[r²SCAN+rVV10] alpha-cristobalite SiO2 (101) surface carrying 4.9 × 10¹⁴ single silanols/cm², band of the Si-O stretch of OH bonded to Si (mixed with the rock of CH3 bonded to C; motion of the slab's own bonds; the higher in wavenumber of 2 such; 2 modes per cell) at the reacting site after the step O-SiMe3* + ZnEt2 → O-ZnEt* + SiMe3Et (earlier: SiMe3(NMe2) binds at O-H and loses NMe2 as HNMe2), 1.6 nm² cell (remark: not checked against measurements; the product may have lower forms): infrared intensity (per cell, field normal to the surface) = 40 km/mol
[rev-vdW-DF2] H-covered Si(001)-2×1, band of the bend of SiH bonded to two Si and Sn (the higher in wavenumber of 2 such; one mode per cell) at the reacting site after the step H* + H* → H2(g) (at neighbouring atoms of two dimers in one row (Si-H and Sn-H)), 2.4 nm² cell (remark: not checked against measurements; the product may have lower forms): infrared intensity (per cell, field normal to the surface) = 0.0 km/mol